Simulation summary

With DFT-HSE06, we obtain for Ta3W4Nb [Pmm2, No. 25] (remark: doubtful: it includes the strain energy of another functional's geometry) a ΔEf of 0.09 eV/atom.